First-principles data

According to r²SCAN+rVV10, Cr replacing Si in SiS$_{2}$ in P2$_{1}$/c (substituted fraction x = 1/12) has a net spin moment of the cell of 2 μB and a largest spin moment on one atom of 1.868 μB.
At the MS0 level, Re replacing Si in wurtz-stannite ZnCu$_{2}$SiS$_{4}$ (substituted fraction x = 1/4) shows a net spin moment of the cell of 0.999 μB and a largest spin moment on one atom of 0.568 μB.
At the r²SCAN+rVV10 level, a neutral Ga self-interstitial in Al$_{2}$Ga$_{3}$ScN$_{6}$ in R3 (supercell of 48 atoms) shows a net spin moment of the cell of 0.926 μB and a largest spin moment on one atom of 0.068 μB.
At the HSE06 level, As replacing O (2-fold site) in V$_{5}$Ba$_{5}$O$_{14}$ in P-3m1 (substituted fraction x = 1/14) shows a net spin moment of the cell of 6 μB and a largest spin moment on one atom of 2.319 μB.
According to mBEEF, Si replacing Li in trigonal NbLiO$_{3}$ (substituted fraction x = 1/8) has a net spin moment of the cell of 3 μB and a largest spin moment on one atom of 0.420 μB.
According to HSE06, Sn replacing Ga in Al$_{2}$GaBN$_{4}$ in I-4 (substituted fraction x = 1/5) (remark: doubtful) has a net spin moment of the cell of 0.000 μB and a largest spin moment on one atom of 0.000 μB.
At the vdW-DF-C09 level, O replacing F in RbCl$_{2}$F in Cm (substituted fraction x = 1/9) shows a net spin moment of the cell of 1 μB and a largest spin moment on one atom of 0.403 μB.
At the PBEsol level, Sn replacing Sc in AlScO$_{3}$ perovskite (substituted fraction x = 1/8) shows a net spin moment of the cell of 1 μB and a largest spin moment on one atom of 0.210 μB.
According to HSE12s, a neutral vacancy on the Zr sublattice (site 2 of 3) in CrZr$_{6}$N$_{7}$ in R-3m (supercell of 42 atoms) (remark: doubtful) has a net spin moment of the cell of 7.612 μB.
According to optB88-vdW, O replacing F in InCsF$_{3}$ in R-3 (substituted fraction x = 1/18) (remark: doubtful) has a net spin moment of the cell of 0.112 μB and a largest spin moment on one atom of 0.048 μB.
At the r2SCAN level, Co substituting for Nb (3-fold site) in Ba5Nb4O15 in P-3m1 (1 in 4) shows a net spin moment of the cell of 4 μB and a largest spin moment on one atom of 2.460 μB.
According to WC, a neutral vacancy on the Na sublattice in Na$_{2}$CsH$_{2}$F in Immm (supercell of 30 atoms) (remark: doubtful: the moment doesn't fit the electron count, so bands are partly filled on this k-mesh) has a net spin moment of the cell of 0.724 μB and a largest spin moment on one atom of 0.027 μB.